DFT results

With scalar-relativistic PBE0, we obtain for a single gas-phase pair of neutral Se and Pb atoms (lowest state found, E(AB) − E(A) − E(B)) (remark: not checked against measurements; lacks spin-orbit coupling, which matters here) a pair interaction energy at an interatomic distance of 1.1 Å of 151.7 eV, a pair interaction energy at an interatomic distance of 1.2 Å of 97.29 eV, a pair interaction energy at an interatomic distance of 1.3 Å of 62.78 eV, a pair interaction energy at an interatomic distance of 1.4 Å of 40.26 eV, a pair interaction energy at an interatomic distance of 1.5 Å of 25.22 eV and a pair interaction energy at an interatomic distance of 1.6 Å of 15.04 eV. Calculations on the reaction Mo(HN(CH3)2)(N(CH3)2)(NH)* → Mo(N(CH3)2)(NH)* + HN(CH3)2* on Mo/N-terminated β-Mo2N(001) with harmonic transition-state theory on r2SCAN+rVV10//rev-vdW-DF2 (remark: the same calculation in rev-vdW-DF2 missed its lab check on barriers; the barrier may be too low, as DFT didn't follow the whole path) yield a log10 of the rate constant of the forward reaction in s⁻¹ at 200 °C of 3.6, a log10 of the rate constant of the forward reaction in s⁻¹ at 300 °C of 5.5, a log10 of the rate constant of the forward reaction in s⁻¹ at 400 °C of 6.9 and a log10 of the backward rate constant in site⁻¹ s⁻¹ at 300 °C and unit coverages of 2.8. Calculations on the electron-attachment-induced fragmentation of vapor-phase AlHF2 into AlF2⁻ and neutral H with CCSD(T)//ωB97X-D3(BJ) (remark: not checked against measurements) yield a 0 K thermochemical threshold energy of 1.67 eV. With r2SCAN+rVV10, we obtain for a freestanding ZrO2 membrane with (011) faces and 8 cation layers, derived from the polar oIII polymorph (Pca2_1) (polar axis along c, each face with 1 × (2 N substituted for 3 O) per 38 Å² surface cell) (remark: not checked against measurements; it may have no barrier to the lower form; only metastable) a mean cation q_Bader (cation layer 1 from the +P face) of 2.45 e, a mean cation q_Bader (cation layer 2 from the +P face) of 2.59 e, a mean cation q_Bader (cation layer 3 from the +P face) of 2.65 e, a mean cation q_Bader (cation layer 4 from the +P face) of 2.68 e, a mean cation q_Bader (cation layer 5 from the +P face) of 2.68 e and a mean cation q_Bader (cation layer 6 from the +P face) of 2.62 e. Calculations on gaseous VH3⁻ (quartet, anion of: vanadium trihydride) with ωB97X-D3(BJ) yield a zero-point vibrational energy of 0.339 eV. With r2SCAN+rVV10, we obtain for zinc-blende-type Ga0.75Sc0.25N alloyed with In at a cation fraction of 12.5% (fully relaxed Ga30Sc12In6N48 supercell, one special quasi-random structure) an effective coordination of N atoms of 3.9 and a mean bond length at N sites of 2.002 angstrom. Calculations on an oxygen divacancy (VO–VO) in monoclinic hafnium oxide (charge +1, spin 1/2, on the O site with 4 Hf at a mean 2.20 Å and the O site with 3 Hf at a mean 2.08 Å, about C1 symmetry, nucleus: Hf with 6 O at 2.04 to 2.22 Å, 6.28 Å from the atom with the most spin) with hybrid DFT (HSE06) (remark: hardly checked against measurements for such a metal; the orbital term is left out, and may be large; the isotropic part lacks core polarization) yield a ¹⁷⁷Hf principal hyperfine coupling constant (smallest in magnitude) of 40.6 MHz, a ¹⁷⁷Hf principal hyperfine coupling constant (middle by magnitude) of 42.7 MHz and a hafnium-177 hyperfine interaction tensor eigenvalue farthest from zero of 55.8 MHz. Calculations on an interstitial ruthenium atom (Ru_i) in tetragonal hafnium silicate [I41/amd] with DFT (r2SCAN) yield a nearest-neighbour Ru–O distance, charge state -4 of 2.15 angstrom. With binary-encounter-Bethe (BEB) theory on Hartree-Fock orbitals with an ωB97M-V threshold, we obtain for gaseous SF2Cl (name: chlorodifluorosulfur) (remark: not checked against measurements) an electron energy at the peak of the ionisation cross section of 90 eV. Calculations on the breaking of the Hf-O bond in a cluster model of HfO2, Hf(OH)3-OHf(OH)3, on reaction with HF2⁻ in the aqueous phase (no further explicit waters, etchant at 1 mol/L, a path on which the metal first binds the new group) with ωB97M-V/SMD//B3LYP-D4 (remark: this method missed its lab check; includes the metal's uptake of water; the metal may hold too few waters; with so few waters the separated reactants lie too high, so the etchant seems too reactive; forms with a further bridge, which can be much lower, were left out) yield an electronic energy of the fourth transition state (Hf–O bond breaking) with respect to the isolated reactants of -127.8 kJ/mol and an electronic energy of the product complex relative to the isolated reactants of -136.2 kJ/mol. With B3LYP-D4/C-PCM, we obtain for the first transition state in the aqueous cleavage of the Si-N bond of Si(NH2)3-NHSiH3 (a cluster model of silicon nitride) by HF with HCl (3 further explicit waters, etchant at 1 mol/L, its parts already together, associative path; at this point: Si-F forms) a Si–N distance to the leaving group of 1.681 angstrom, a magnitude of the imaginary vibrational frequency of 142 cm⁻¹, a bond-forming Si–F distance of 2.392 angstrom and a bond angle between the attacking and departing groups of 79 deg. With r2SCAN+rVV10, we obtain for the reaction Mg-O + H2O → Mg-OH + H-O of one molecule with one Mg-O bond in amorphous MgAl2O4 network (one scissile bond of 2.27 Å picked for a low-energy TS, attacked Mg centre bearing 5 O, departing O bearing 2 Al and 2 Mg at 86°, 89° and 127° to the scissile bond) (remark: barely checked against measurements; a learned potential made the glass; other bonds change too; probably about 0.2 eV too low, to judge by coupled cluster on molecules; the search is unsure in glasses with a metal) an energy of the transition state with respect to the separated reactants (free molecule and glass) of -0.33 eV.